Calculated properties

amorphous Si₃₆N₂₂C₂₈H₅₄ (SiCN:H, [H] = 39 at.%), reaction Si-H + HF → Si-F + H2 of one molecule with one Si-H bond, at one 1.5 Å bond picked for a low transition state, with the attacked Si bonded to 1 H, 2 N and 1 C, and the leaving H to 1 Si, with the molecule beside it, before it reacts / r2SCAN+rVV10 (remark: the glass is a bond-switching model) / r(Si_attacked–H_leaving) 1.53 Å / separation between the Si under attack and the incoming molecule's F 3.34 Å / internuclear distance r from the transferred H to the F of the attacking molecule 0.98 Å / interatomic distance from the departing H to the transferring H 1.30 Å